Simulation summary

Formula & Space group & Case & Method & Remark & Result \\
\hline
Ti4TaAl5 & P4/mmm & (110) surface, 7.9 Å film & r2SCAN & - & γ$_{surf}$ 1.88 J m⁻² \\
wurtzite InAs & P63mc & Y substituting for In, 1 in 18 & SG4 & - & calculated gap between the highest occupied and lowest unoccupied levels 0.000 eV \\
Mg$_3$MoN$_4$(100) surface & C2/m & 9.0 Å thick film & r²SCAN+D3(BJ) & - & γ$_{surf}$ 0.95 J m⁻² \\
WPtAu(001) surface & P4/nmm & 12.3 Å thick film & HSE06 & - & density of electronic states g(E) within roughly 0.2 eV on either side of the Fermi level 0.277 states/eV per atom \\
LiMgFeO$_3$ & C2 & point defect Mn$_{Fe}$, 1 of 8 replaced & PBEsol & - & total spin magnetic moment of the cell 1 Bohr magnetons; maximum site-projected spin moment 3.761 Bohr magnetons \\
Rh$_6$Bi$_3$Te$_8$Se & P1 & middle pair & PBEsol & - & calculated gap between the highest occupied and lowest unoccupied levels 0.000 eV \\
β-ditantalum nitride & - & point defect B$_{N}$ (site 2 of 2), 1 of 9 replaced & TM & - & density of electronic states g(E) within roughly 0.4 eV on either side of the Fermi level 0.315 states/eV per atom \\
TiTa8 & I4/mmm & (110) surface, 13.9 Å film & r²SCAN+SOC & - & density of electronic states g(E) within roughly 0.2 eV on either side of the Fermi level 1.365 states/eV per atom \\
HfPtPdCu(100) surface & I$\bar{4}$m2 & 4.0 Å thick film & HSE06 & doubtful: it includes the strain energy of another functional's geometry & γ$_{surf}$ 2.00 J m⁻² \\
Sr$_2$AuCu & P2$_1$/m & - & PET-MAD-S 1.6 (machine-learned potential) & - & Hill-averaged shear modulus G$_H$ 17.67 GPa; VRH Young's modulus 45.64 GPa; ν$_{VRH}$ 0.291; longitudinal acoustic velocity (polycrystalline average) 3.088 km/s; aggregate shear-wave velocity V$_S$ 1.677 km/s; Debye temperature from elastic constants 181.8 K \\
CrPd$_4$ & I4/m & - & MACE-MPA-0 (machine-learned potential) & not the ground state & lowest ω$_{opt}$(Γ) (< 0 if imaginary) 107.8 cm-1 \\
CaZnO2 & P3121 & (10-10) surface, 15.7 Å film & EV93 & - & ionisation energy 4.11 eV \\